Calculated properties

formula	space group	method	result
CaP2SrZn	Cmc21, orthorhombic	r2SCAN meta-GGA	rms displacement at 298 K (Zn, a) 0.088 Å; rms displacement at 298 K (Zn, b) 0.133 Å; rms displacement at 298 K (Zn, c) 0.113 Å; rms displacement at 298 K (P, a) 0.083 Å; rms displacement at 298 K (P, b) 0.106 Å; rms displacement at 298 K (P, c) 0.100 Å
Ag2GeSe4Zn	I-4, tetragonal	r2SCAN meta-GGA	rms displacement at 298 K (Se, c) 0.143 Å; rms displacement at 298 K (Se, perpendicular to c) 0.125 Å
BaSrCa2Te4	P2/m	r²SCAN+rVV10	rms displacement at 298 K (Ba, a) 0.106 Å; rms displacement at 298 K (Ba, b) 0.103 Å; rms displacement at 298 K (Ba, c) 0.107 Å; rms displacement at 298 K (Sr, a) 0.109 Å; rms displacement at 298 K (Sr, b) 0.110 Å; rms displacement at 298 K (Sr, c) 0.114 Å
AlInO6Te	P-31c, trigonal	r2SCAN meta-GGA	rms displacement at 298 K (In, c) 0.058 Å; rms displacement at 298 K (In, perpendicular to c) 0.062 Å; rms displacement at 298 K (Al, c) 0.070 Å; rms displacement at 298 K (Al, perpendicular to c) 0.057 Å; rms displacement at 298 K (Te, c) 0.055 Å; rms displacement at 298 K (Te, perpendicular to c) 0.048 Å